Calculated properties

| Compound | Case | Method | Remark | Result |
|---|---|---|---|---|
| aqueous-phase Si–H hydrolysis of SiH2(OH)-H by H2O | neat H₂O, associative path, 3 added explicit H₂O | ωB97M-V/SMD//B3LYP-D4 | this method missed its lab check | Gibbs energy of activation at 25 °C taken as the largest increase from the reactants or any preceding minimum 108.4 kJ mol⁻¹; decadic logarithm of the Eyring–Polanyi rate per bond in s⁻¹ at 25 °C in neat water -6.2 |
| the aqueous cleavage of the Si-Si bond of SiH2F-SiH3 (a cluster model of silicon) by water (helped by H3PO4) | 3 further explicit waters, etchant at 1 mol/L, an alternative to the lowest path found, associative path | ωB97M-V/SMD//B3LYP-D4 | this method missed its lab check | Gibbs energy of activation at 25 °C taken as the largest increase from the reactants or any preceding minimum 106.9 kJ mol⁻¹ |
| reaction in which OH⁻, accompanied by N(CH3)4⁺, splits the Si–N bond of the silicon nitride model fragment Si(NH2)2(OH)-NH2 in an aqueous medium | 1 M pre-complexed etchant, +3 explicit H2O, associative route | ωB97M-V/SMD//B3LYP-D4 | this method missed its lab check; ωB97M-V's Si-N barriers are far below those from measured etch rates | Gibbs energy of activation at 25 °C taken as the largest increase from the reactants or any preceding minimum 61.0 kJ mol⁻¹; log10 of the per-bond transition state theory rate in s⁻¹ at 25 °C with 1 M preformed etchant complex 2.1 |
| aqueous acid attack by H3O⁺ on cluster-modeled GaN (GaF2(H2O)-NHGa(OH)2(H2O)) with hydrolytic Ga-N bond rupture | 3 additional explicit water molecules, 1 M etchant, hydrolysis | PBE0-D3(BJ)/SMD//B3LYP-D4 | this method missed its lab check; the metal has fewer neighbors than in many solids, so may react far more easily than its film; the metal may hold too few waters; ωB97M-V's barriers on metals are below measured ones; forms with a further bridge, which can be much lower, were left out | Gibbs energy of activation at 25 °C taken as the largest increase from the reactants or any preceding minimum 67.9 kJ mol⁻¹; log10 of the per-bond transition state theory rate in s⁻¹ at 25 °C in 1 M etchant 0.9 |
| NH3-assisted hydrolysis of the Si–O bond in Si(CH3)(OH)2-OSi(OH)3 (a low-k organosilicate cluster model) in aqueous solution | 3 additional explicit water molecules, 1 M etchant, associative mechanism | PBE0-D3(BJ)/SMD//B3LYP-D4 | this method missed its lab check | Gibbs energy of activation at 25 °C taken as the largest increase from the reactants or any preceding minimum 70.5 kJ mol⁻¹; log10 of the per-bond transition state theory rate in s⁻¹ at 25 °C in 1 M etchant 0.4 |
| the aqueous cleavage of the Hf-O bond of HfF3-OHf(OH)3 (a cluster model of HfO2) by HF2⁻ | 3 further explicit waters, etchant at 1 mol/L, a path on which the metal first binds the new group | r2SCAN-D4/SMD//B3LYP-D4 | this method missed its lab check; the metal has fewer neighbors than in many solids, so may react far more easily than its film; the metal may hold too few waters; ωB97M-V's barriers on metals are below measured ones; forms with a further bridge, which can be much lower, were left out | Gibbs energy of activation at 25 °C taken as the largest increase from the reactants or any preceding minimum 54.0 kJ mol⁻¹; log10 of the per-bond transition state theory rate in s⁻¹ at 25 °C in 1 M etchant 3.3 |
| the aqueous cleavage of the Sc-N bond of Sc(OH)F(H2O)-NHSc(OH)2(H2O) (a cluster model of ScN) by acid hydrolysis with H3O⁺ | 3 further explicit waters, etchant at 1 mol/L, hydrolysis | r2SCAN-D4/SMD//B3LYP-D4 | this method missed its lab check; the metal has fewer neighbors than in many solids, so may react far more easily than its film; the metal may hold too few waters; ωB97M-V's barriers on metals are below measured ones; forms with a further bridge, which can be much lower, were left out | Gibbs energy of activation at 25 °C taken as the largest increase from the reactants or any preceding minimum 49.8 kJ mol⁻¹; log10 of the per-bond transition state theory rate in s⁻¹ at 25 °C in 1 M etchant 4.1 |
| Zr-O bond breaking by HF(aq) in ZrO2 modeled as a Zr(OH)F2-OZr(OH)3 cluster | 3 additional explicit water molecules, 1 M etchant, pathway in which the metal first binds the incoming group | ωB97M-V/C-PCM//B3LYP-D4 | this method missed its lab check; the metal has fewer neighbors than in many solids, so may react far more easily than its film; the metal may hold too few waters; ωB97M-V's barriers on metals are below measured ones; forms with a further bridge, which can be much lower, were left out | Gibbs energy of activation at 25 °C taken as the largest increase from the reactants or any preceding minimum 65.0 kJ mol⁻¹; log10 of the per-bond transition state theory rate in s⁻¹ at 25 °C in 1 M etchant 1.4 |
| rupture of the Si–Si bond in SiH(SiH3)F-SiH3 (a cluster representing silicon) by hydrolysis in aqueous medium with NH3 as promoter | associative alternative to the lowest reaction path identified, at 1 M etchant with 3 more explicit waters | LC-ωPBE-D3(BJ)/SMD//B3LYP-D4 | this method missed its lab check | Gibbs energy of activation at 25 °C taken as the largest increase from the reactants or any preceding minimum 59.7 kJ mol⁻¹ |
| the aqueous cleavage of the Si-N bond of Si(NH2)(OH)2-NHSiH3 (a cluster model of silicon nitride) by water (helped by NH3) | 3 further explicit waters, etchant at 1 mol/L, associative path | ωB97M-V/SMD//B3LYP-D4 | this method missed its lab check; ωB97M-V's Si-N barriers are far below those from measured etch rates | Gibbs energy of activation at 25 °C taken as the largest increase from the reactants or any preceding minimum 49.5 kJ mol⁻¹; log10 of the per-bond transition state theory rate in s⁻¹ at 25 °C in 1 M etchant 4.1; log_10 of the second-order transition-state theory rate constant per bond in M⁻¹ s⁻¹ (25 °C, dilute limit) 4.1 |
| H3PO4-assisted hydrolysis of the Ge–Si bond in the SiGe cluster model GeH(SiH3)(OH)-SiH3 in aqueous solution | cluster + 3 explicit waters, 1 mol dm⁻³ etchant, competing non-lowest path, dissociative | LC-ωPBE-D3(BJ)/SMD//B3LYP-D4 | this method missed its lab check; ωB97M-V's barriers for Ge and SiGe are far above those from measured etch rates | Gibbs energy of activation at 25 °C taken as the largest increase from the reactants or any preceding minimum 191.5 kJ mol⁻¹ |
| the aqueous oxidation of the Si-Si bond of Si(OH)3-Si(SiH3)(GeH3)2 (a cluster model of SiGe) by H2O2 | 3 further explicit waters, etchant at 1 mol/L, multistep oxidation | PBE0-D3(BJ)/SMD//B3LYP-D4 | this method missed its lab check | Gibbs energy of activation at 25 °C taken as the largest increase from the reactants or any preceding minimum 82.4 kJ mol⁻¹; log10 of the per-bond transition state theory rate in s⁻¹ at 25 °C in 1 M etchant -1.6 |
| aqueous oxidation of the Si-Ge bond in SiH(GeH3)(OH)-GeH3, a cluster model of SiGe, by peracetic acid with HF | 3 further explicit H2O molecules, [etchant] 1 M, preassociated, alternative path, multistep oxidation pathway | LC-ωPBE-D3(BJ)/SMD//B3LYP-D4 | this method missed its lab check; ωB97M-V's barriers for Ge and SiGe are far above those from measured etch rates | Gibbs energy of activation at 25 °C taken as the largest increase from the reactants or any preceding minimum 102.9 kJ mol⁻¹ |
| Si-H bond scission in Si(SiH3)(OH)2-H by F⁻ and NH4⁺ in aqueous solution (model of silicon) | 1 M pre-complexed etchant, +3 explicit H2O, associative route | PBE0-D3(BJ)/SMD//B3LYP-D4 | this method missed its lab check | Gibbs energy of activation at 25 °C taken as the largest increase from the reactants or any preceding minimum 55.7 kJ mol⁻¹; log10 of the per-bond transition state theory rate in s⁻¹ at 25 °C with 1 M preformed etchant complex 3.0 |
| aqueous cleavage of the Si-Si bond of Si(OH)3-SiH2PH2 (a cluster model of phosphorus-doped silicon) by F⁻ | associative alternative to the lowest reaction path identified, at 1 M etchant with 3 more explicit waters | ωB97M-V/SMD//B3LYP-D4 | this method missed its lab check | Gibbs energy of activation at 25 °C taken as the largest increase from the reactants or any preceding minimum 46.2 kJ mol⁻¹ |
| the aqueous oxidation of the Si-H bond of Si(SiH3)3-H (a cluster model of silicon) by H2O2 | 6 further explicit waters, etchant at 1 mol/L, one-step oxidation | ωB97M-V/C-PCM//B3LYP-D4 | this method missed its lab check | Gibbs energy of activation at 25 °C taken as the largest increase from the reactants or any preceding minimum 152.0 kJ mol⁻¹; log10 of the per-bond transition state theory rate in s⁻¹ at 25 °C in 1 M etchant -13.8 |
| Si–Sn oxidation by HO2⁻(aq) in SiGeSn modeled as the SiF3-SnH3 cluster | 3 further explicit waters, etchant at 1 mol/L, a third alternative to the lowest path found, multistep oxidation | PBE0-D3(BJ)/SMD//B3LYP-D4 | this method missed its lab check; rough, as a constrained structure stands in for a saddle | Gibbs energy of activation at 25 °C taken as the largest increase from the reactants or any preceding minimum 34.3 kJ mol⁻¹ |
| the aqueous cleavage of the Si-Ge bond of SiH2-Ge on an edge of a ten-atom cage cut from silicon and capped with H, as on a (100) face, with Si elsewhere (a cluster model of SiGe) by water | 3 further explicit waters, in pure water, an alternative to the lowest path found, associative path | PBE0-D3(BJ)/SMD//B3LYP-D4 | this method missed its lab check; rough, as a constrained structure stands in for a saddle; a structure keeps a stray imaginary mode; ωB97M-V's barriers for Ge and SiGe are far above those from measured etch rates | Gibbs energy of activation at 25 °C taken as the largest increase from the reactants or any preceding minimum 111.0 kJ mol⁻¹ |
| aqueous cleavage of the Si-O bond of Si(OH)-O at a corner of the cube Si8O12, whose other corners bear H (a cluster model of SiO2) by water (helped by H3PO4) | with 3 extra explicit water molecules and 1 M etchant, via a direct route with no adduct, other than the lowest route identified | LC-ωPBE-D3(BJ)/SMD//B3LYP-D4 | this method missed its lab check | Gibbs energy of activation at 25 °C taken as the largest increase from the reactants or any preceding minimum 93.5 kJ mol⁻¹ |
| aqueous-phase scission of the silicon–nitrogen bond in SiF3-NHCH3 (a molecular model for SiCN) by the HF2⁻ ion | associative alternative to the lowest reaction path identified, at 1 M etchant with 3 more explicit waters | ωB97M-V/C-PCM//B3LYP-D4 | this method missed its lab check; ωB97M-V's Si-N barriers are far below those from measured etch rates | Gibbs energy of activation at 25 °C taken as the largest increase from the reactants or any preceding minimum 52.7 kJ mol⁻¹ |
| cleavage of the Si–N bond of the silicon nitride cluster model Si(OH)3-NHSiH3 by H3PO4 in aqueous solution | 2 additional explicit water molecules, 1 M etchant, associative mechanism | ωB97M-V/SMD//B3LYP-D4 | this method missed its lab check; ωB97M-V's Si-N barriers are far below those from measured etch rates | Gibbs energy of activation at 25 °C taken as the largest increase from the reactants or any preceding minimum 36.8 kJ mol⁻¹; log10 of the per-bond transition state theory rate in s⁻¹ at 25 °C in 1 M etchant 6.4; log_10 of the second-order transition-state theory rate constant per bond in M⁻¹ s⁻¹ (25 °C, dilute limit) 6.4 |
| aqueous-phase silicon–nitrogen bond hydrolysis assisted by NH3 in silicon nitride modeled as the Si(NH2)(OH)2-N(SiH3)2 cluster | 3 additional explicit water molecules, 1 M etchant, associative mechanism | ωB97M-V/C-PCM//B3LYP-D4 | this method missed its lab check; ωB97M-V's Si-N barriers are far below those from measured etch rates | Gibbs energy of activation at 25 °C taken as the largest increase from the reactants or any preceding minimum 73.9 kJ mol⁻¹; log10 of the per-bond transition state theory rate in s⁻¹ at 25 °C in 1 M etchant -0.2 |
| aqueous-phase reaction in which HO2⁻ oxidizes the Ge-Ge bond of the germanium model cluster Ge(OH)2F-GeH3 | 3 extra explicit H2O, [etchant] = 1 M, multistep oxidation pathway | ωB97M-V/SMD//B3LYP-D4 | this method missed its lab check; probably too high, as this functional overestimates saddles with a long O-O bond; ωB97M-V's barriers for Ge and SiGe are far above those from measured etch rates | Gibbs energy of activation at 25 °C taken as the largest increase from the reactants or any preceding minimum 82.4 kJ mol⁻¹; log10 of the per-bond transition state theory rate in s⁻¹ at 25 °C in 1 M etchant -1.6; log_10 of the second-order transition-state theory rate constant per bond in M⁻¹ s⁻¹ (25 °C, dilute limit) 2.2 |
| aqueous-phase scission of the zirconium–oxygen bond in Zr(OH)2F-OZr(OH)3 (a molecular model for ZrO2) by the OH⁻ ion | 3 additional explicit water molecules, 1 M etchant, hydrolysis | LC-ωPBE-D3(BJ)/SMD//B3LYP-D4 | this method missed its lab check; the metal has fewer neighbors than in many solids, so may react far more easily than its film; the metal may hold too few waters; ωB97M-V's barriers on metals are below measured ones; forms with a further bridge, which can be much lower, were left out | Gibbs energy of activation at 25 °C taken as the largest increase from the reactants or any preceding minimum 51.9 kJ mol⁻¹; log10 of the per-bond transition state theory rate in s⁻¹ at 25 °C in 1 M etchant 3.7 |